Computed values

1. Mn3Mg2O8 [P63mc]: r2SCAN0 magnetization M 0.69 μB per atom
2. Cu2NiSnO4 [P2/m]: PBEsol magnetization M 0.25 μB per atom
3. AlCrBi2O6 [R3], constrained to the Bi2CrGaO6 lattice: AM05 magnetization M 0.30 μB per atom
4. Co2YP2 [Fmmm]: r²SCAN magnetization M 0.32 μB per atom
5. FePb2O2F2 [I4/mmm]: PBEsol magnetization M 0.45 μB per atom
6. Al2Ti3 [R-3m]: SCAN+rVV10 magnetization M 0.31 μB per atom
7. RuCaBa2Se6 [I4/m]: PBEsol magnetization M 0.02 μB per atom
8. ordered MnCd0.5Zn0.5O2 [I-42m]: TASK (remark: not the ground state) magnetization M 1.25 μB per atom
9. Cr2La2O3Se2 [I4/mmm]: r2SCAN+SOC (remark: not the ground state) magnetization M 0.89 μB per atom
10. PbCoRuO6 [P312], pressure: 6 GPa: HSE06 magnetization M 0.33 μB per atom
11. NiNbSi2 [P4/nmm]: optB86b-vdW magnetization M 0.05 μB per atom
12. MnPdLaGe2 [I-4m2], pressure: 10 GPa: LDA magnetization M 0.00 μB per atom
13. Mo2NiGa [F-43m], on the lattice of Fe2NiGa: HSEsol magnetization M 0.25 μB per atom
14. Fe2NiPd [Cmmm], on the lattice of Fe2PtPd: r²SCAN magnetization M 1.84 μB per atom
15. vanadium dioxide [Fm-3m]: SCAN+rVV10 magnetization M 0.33 μB per atom
16. MgCoMn3O8 [P63mc]: r²SCAN (remark: not the ground state) magnetization M 0.92 μB per atom